First-principles data

Within r2SCAN meta-GGA, Si₃Ge:Bi (P-4m2, [Bi] = 2.5×10²⁰ cm⁻³, 0.694% of Si sites) (ordered alloy, periodic array of neutral dopants, site beside 2 Si and 2 Ge, at the undoped r2SCAN lattice, site symmetry mm2, no spin-orbit coupling) (remark: not checked against measurements; another form is close in energy, and other methods may prefer it; the sampled k-points may miss some valleys) is found to have an electron Fermi energy referenced to the conduction band edge of 0.248 eV.
Within ωB97M-V/SMD//B3LYP-D4, Ge-O bond breaking by HF(aq) in GeO₂ modeled as a Ge(OGeH₃)(OH)₂-OGeH₃ cluster (plus 3 explicit H2O, etchant conc. 1 M, proceeding associatively) (remark: this method missed its lab check) is found to have a Gibbs energy change ΔG for forming the prereaction complex from the separated reactants at 25 °C of 15.0 kJ/mol, a ΔG_TS1 vs. isolated reactants (Ge–F bond making plus 2 H transfers, T = 25 °C) of 42.2 kJ/mol, a free energy of intermediate 1 (adduct) at 25 °C with respect to the separated reactants of 19.7 kJ/mol, a Gibbs energy ΔG of transition state 2 (transfer of hydrogen) relative to the infinitely separated reactants at 25 °C of 24.1 kJ/mol, a ΔG of the second intermediate vs. separated reactants (adduct, 25 °C) of 6.9 kJ/mol and a Gibbs free energy change from the isolated reactants to transition state 3 (germanium–oxygen bond scission) at 25 °C of 25.4 kJ/mol.
A Zn atom (bonded to 4 O; 2.53 Å from the defect) at interstitial H (charge -1; as a hydroxyl; nearest metals Ga at 2.4 Å, Ga at 2.5 Å, Zn at 2.5 Å, Ga at 2.8 Å and In at 2.8 Å) in InGaZnO₄ (amorphous, quench rate = 3 K/ps) was studied in HSE06 on r²SCAN geometries (remark: such values missed their lab check; a learned potential made the glass; the structure isn't a minimum in HSE06; metals trap two of the electrons, and in HSE06 such forms are almost never as stable as charge +1; includes a lasting rearrangement of the glass; the sign means little, as η is near 1), where its ⁶⁷Zn C_Q equals -24.5 MHz.
Within LAK on r²SCAN geometries, an O atom (bonded to 2 In and 1 Ga; to 1 In, 1 Ga and 1 Zn without the defect; 3.71 Å from the defect) at interstitial H (charge +1; as a hydroxyl; nearest metals Zn at 2.4 Å, In at 2.5 Å, Ga at 2.6 Å, Ga at 2.9 Å and In at 2.9 Å) in amorphous In-Ga-Zn oxide (In:Ga:Zn = 3:1:2) (remark: such values missed their lab check; a learned potential made the glass; includes a lasting rearrangement of the glass) is found to have a ¹⁷O quadrupole coupling C_Q (eQV_zz/h) of 5.06 MHz.
Within HSE06-D3(BJ)//r²SCAN+rVV10, the reaction PH3 → PH2* + H* (with the H going to the surface's N or O, opening one of the surface's Si-N bonds) on a-Si₂N₂O (NH₂: 1.7 nm⁻², OH: 3.4 nm⁻², NH: 3.4 nm⁻²) (1.18 nm² of surface per supercell) (remark: r2SCAN+rVV10 missed its lab check on barriers; its edge-sharing tetrahedra may be unusually reactive; one patch of a glass that a learned potential made; the slab has a lower form) is found to have a surface reaction barrier starting from the adsorbed state of 1.84 eV and an energy of the transition state with respect to the separated reactants of 1.43 eV.
Within a collision-limit estimate on ωB97M(2)//PBE0-D3(BJ), the gas-phase reaction Ru(acac)2(cod) → Ru(acac)(cod) + acac (acac: acetylacetonato, cod: 1,5-cyclooctadiene) (remark: not checked against measurements) is found to have an upper-bound log10 k(p→∞) at 200 °C, with k in s⁻¹ of -12.5, an upper-bound log10 k(p→∞) at 300 °C, with k in s⁻¹ of -6.4 and an upper-bound log10 k(p→∞) at 400 °C, with k in s⁻¹ of -2.2.
Within ωB97M-V/SMD//B3LYP-D4 with no outer waters, aqueous [Ag(C2H3O2)(H2O)2] (distorted T-shaped, singlet, ligand bound by 1 carboxyl O; ligand, in any protonation state: acetate) is found to have a HOMO eigenvalue of -9.409 eV, an E_LUMO (possibly a diffuse state) of 0.441 eV, a Gibbs energy of solvation in a continuum solvent of -131.9 kJ/mol and a net dipole moment of 10.89 D.
the breaking of the Ge-O bond in a cluster model of GeO₂, Ge(OGeH₃)(OH)₂-OGeH₃, on reaction with F⁻ in the aqueous phase (plus 3 explicit H2O, etchant conc. 1 M, proceeding associatively) was studied in r²SCAN-D4/SMD//B3LYP-D4 (remark: this method missed its lab check), where its Gibbs energy change ΔG for forming the prereaction complex from the separated reactants at 25 °C equals 9.6 kJ/mol, its Gibbs free energy change at 25 °C from the separated reactants to transition state 1 (Ge-F bond-forming step) equals 24.1 kJ/mol, its G(adduct intermediate) − G(separated reactants) at 25 °C equals 6.0 kJ/mol, its ΔG_TS2 (Ge-O breaking + 2 H transfers, T = 25 °C, relative to the free reactants) equals 51.6 kJ/mol and its relative Gibbs energy of the post-reaction complex (25 °C, separated reactants as zero) equals 11.9 kJ/mol.